Calculated properties

Crystal  System  Method  Remark  Mean ICOHP in the starting surface of the aluminum–aluminum back bonds that remain intact, surface Al subsequently bonded to 1 added F [eV]  Mean ICOHP per intact Al–Al back bond in the modified surface, surface Al carrying 1 added F [eV]
F adsorbed on clean Al(110), coverage 2.2 nm⁻²  in-plane supercell area: 0.90 nm2  r²SCAN+rVV10  from a provisional projection  -2.21  -1.93